Simulation summary

YGaN2 (P-4m2) (+1.5% biaxial strain in the (110) plane) was studied in DFT (PBEsol), where its strain normal to the (110) plane equals -2.262 %.

Within DFT (PBEsol), GaAlP2 (P-4m2) (+3.6% biaxial strain in the (110) plane) (remark: doubtful) is found to have a strain normal to the (110) plane of -3.616 %.

AlBP2 (P-4m2) (-0.75% biaxial strain in the (110) plane) was studied in DFT (PBEsol), where its strain normal to the (110) plane equals 0.681 %.

InBN2 (P-4m2) (-1% biaxial strain in the (110) plane) was studied in DFT (PBEsol), where its strain normal to the (110) plane equals 1.028 %.

Within DFT (PBEsol), Ta2Si (I4/mcm) (+1% biaxial strain in the (110) plane) is found to have a strain normal to the (110) plane of -0.717 %.

Within DFT (PBEsol), face-centered tetragonal In (+1% biaxial strain in the (110) plane) is found to have a strain normal to the (110) plane of -2.265 %.

Within DFT (PBEsol), InGaN2 (P-4m2) (-2% biaxial strain in the (110) plane) is found to have a strain normal to the (110) plane of 2.377 %.